gas-phase reaction Mo(NMe2)6 → MoH(NMe2)5 + MeN=CH2 | PBE0-D3(BJ) (remark: not checked against measurements) | reaction enthalpy ΔH_r at T = 298 K: 175.5 kJ mol⁻¹ | ΔS of reaction at T = 298 K and p = 1 bar: 230 J/(mol K)
gas-phase reaction Al(N(CH3)2)(CH3)2 → Al(CH3)2 + N(CH3)2 | PBE0-D3(BJ) (remark: not checked against measurements) | reaction enthalpy Δ_rH at T = 298 K: 376.2 kJ mol⁻¹ | molar reaction entropy at 298 K, 1 bar: 187 J/(mol K)
gas-phase reaction TeMe2 + NH3 → TeMe(NH2) + CH4 | CCSD(T)//PBE0-D3(BJ) (remark: not checked against measurements) | reaction enthalpy ΔH_r at T = 298 K: 12.9 kJ mol⁻¹
gas-phase reaction YMe3 + H2O → YMe2(OH) + CH4 | CCSD(T)//PBE0-D3(BJ) (remark: not checked against measurements) | reaction enthalpy ΔH_r at T = 298 K: -201.4 kJ mol⁻¹
gas-phase reaction CH3NHCCH → CH3NCCH + H | ωB97M(2)//PBE0-D3(BJ) (remark: not checked against measurements) | reaction enthalpy Δ_rH at T = 298 K: 353.9 kJ mol⁻¹
gas-phase ligand exchange Rh(CH2CHCHCH2)Cp + AlH3 → RhH(CH2CHCHCH2) + AlH2Cp | r2SCAN-D4//ωB97X-D3(BJ) (remark: not checked against measurements) | enthalpy change of the reaction at 298 K: 154.7 kJ mol⁻¹
gas-phase reaction Cr(Me-amd)3 + H2O → Cr(OH)(Me-amd)2 + HMe-amd, Me-amd: N,N'-dimethylacetamidinato | r2SCAN-D4//PBE0-D3(BJ) (remark: not checked against measurements) | reaction enthalpy ΔH_r at T = 298 K: 67.9 kJ mol⁻¹
gas-phase reaction InH2(SiH3) → InH + SiH4 | PBE0-D3(BJ) (remark: not checked against measurements) | reaction enthalpy ΔH_r at T = 298 K: 34.2 kJ mol⁻¹ | ΔS of reaction at T = 298 K and p = 1 bar: 84 J/(mol K)
gas-phase reaction Al(acac)3 + NH3 → Al(NH2)(acac)2 + Hacac, acac: acetylacetonato | ωB97M-V//PBE0-D3(BJ) (remark: not checked against measurements) | reaction enthalpy ΔH_r at T = 298 K: 134.3 kJ mol⁻¹ | ΔG (298 K, 1 bar): 114 kJ mol⁻¹ | ΔG (500 K, 1 bar): 99 kJ mol⁻¹ | ΔG (700 K, 1 bar): 83 kJ mol⁻¹
gas-phase reaction CoO → Co + O | rev-vdW-DF2//PBE0-D3(BJ) (remark: not checked against measurements) | reaction enthalpy Δ_rH at T = 298 K: 489.7 kJ mol⁻¹
the gas-phase reaction NiF2 + SiH4 → NiHF + SiH3F | ωB97M-V//PBE0-D3(BJ) (remark: not checked against measurements) | reaction enthalpy ΔH_r at T = 298 K: -25.5 kJ mol⁻¹ | ΔG (298 K, 1 bar): -33 kJ mol⁻¹ | ΔG (500 K, 1 bar): -39 kJ mol⁻¹ | ΔG (700 K, 1 bar): -44 kJ mol⁻¹
gas-phase reaction MoO2Cl2 → MoOCl2 + O | r2SCAN+rVV10//PBE0-D3(BJ) (remark: not checked against measurements) | reaction enthalpy Δ_rH at T = 298 K: 629.5 kJ mol⁻¹
gas-phase reaction Al(CH3CH(CH2)CH3)2(Me-amd) → Al(CH3CH(CH2)CH3)(Me-amd) + CH3CH(CH2)CH3, Me-amd: N,N'-dimethylacetamidinate | ωB97M(2)//PBE0-D3(BJ) (remark: not checked against measurements) | reaction enthalpy Δ_rH at T = 298 K: 346.6 kJ mol⁻¹
gas-phase reaction SiI3CH2CHCH2 → CH2CHCH2I + SiI2 | optB88-vdW//PBE0-D3(BJ) (remark: not checked against measurements) | reaction enthalpy Δ_rH at T = 298 K: 229.3 kJ mol⁻¹
gas-phase reaction HfCpCl3 + Si(NH2)3 → HfCpCl2 + SiCl(NH2)3, second reactant: a molecular model of a K centre, which is a threefold Si with an unpaired electron; surface modeled: silicon nitride | r2SCAN-D4//ωB97X-D3(BJ) (remark: not checked against measurements; strong spin-orbit coupling is left out) | enthalpy change of the reaction at 298 K: -4.2 kJ mol⁻¹
the gas-phase reaction cyclo[C(O)CH2CHCHCHCHCHCH] → cyclo[C(O)CHCHCHCHCHCHCH] + H | ωB97M-V//PBE0-D3(BJ) (remark: a species has a lower, rearranged form) | reaction enthalpy Δ_rH at T = 298 K: 368.4 kJ mol⁻¹
gas-phase reaction SnBr4 + H2S → SnBr3(SH) + HBr | ωB97M(2)//PBE0-D3(BJ) (remark: not checked against measurements) | reaction enthalpy ΔH_r at T = 298 K: 35.7 kJ mol⁻¹
gas-phase oxidative addition Ru(tmm)(CO)2 + CH3CH2I → Ru(C2H5)(tmm)I(CO)2, tmm: trimethylenemethane | ωB97M-V//ωB97X-D3(BJ) (remark: this method missed its lab check on transition metals' reaction enthalpies; a species has a lower, rearranged form) | enthalpy change of the reaction at 298 K: -39.7 kJ mol⁻¹ | molar Gibbs energy change on reaction at 100 °C and a pressure of 1 bar: 30.2 kJ mol⁻¹ | molar Gibbs energy change on reaction at 200 °C and a pressure of 1 bar: 49.5 kJ mol⁻¹ | molar Gibbs energy change on reaction at 300 °C and a pressure of 1 bar: 68.5 kJ mol⁻¹ | molar Gibbs energy change on reaction at 400 °C and a pressure of 1 bar: 87.5 kJ mol⁻¹
gas-phase reaction Al(CH2CHCH2)(CH3)2 → Al(CH3)2 + CH2CHCH2 | PBE0-D3(BJ) (remark: not checked against measurements) | reaction enthalpy Δ_rH at T = 298 K: 275.4 kJ mol⁻¹ | molar reaction entropy at 298 K, 1 bar: 171 J/(mol K)
the gas-phase reaction Ru(hfac)2(CO)2 → Ru(hfac)(CO)2 + hfac, hfac: hexafluoroacetylacetonate | r2SCAN-D4//PBE0-D3(BJ) (remark: not checked against measurements) | reaction enthalpy Δ_rH at T = 298 K: 343.7 kJ mol⁻¹
the gas-phase reaction BH2(OiPr) → BH2(OH) + propene | ωB97M(2)//PBE0-D3(BJ) (remark: not checked against measurements) | reaction enthalpy ΔH_r at T = 298 K: 71.5 kJ mol⁻¹
gas-phase reaction Al(C2H5)2F → AlH(C2H5)F + C2H4 | PBE0-D3(BJ) (remark: the same calculation in ωB97M-V missed its lab check) | reaction enthalpy Δ_rH at T = 298 K: 137.3 kJ mol⁻¹ | molar reaction entropy at 298 K, 1 bar: 147 J/(mol K)
gas-phase protolysis Ir(EtCp)(chd) + HCOOH → Ir(HCOO)(chd) + EtCpH, EtCpH: 1-ethylcyclopentadiene, chd: 1,3-cyclohexadiene | r2SCAN-D4//ωB97X-D3(BJ) (remark: the same calculation in ωB97M-V missed its lab check on transition metals' reaction enthalpies) | enthalpy change of the reaction at 298 K: 106.3 kJ mol⁻¹
gas-phase reaction cyclo[CH(SiH3)CHCHCHCH] → CpH + SiH2 | r2SCAN+rVV10//PBE0-D3(BJ) (remark: not checked against measurements) | reaction enthalpy Δ_rH at T = 298 K: 265.5 kJ mol⁻¹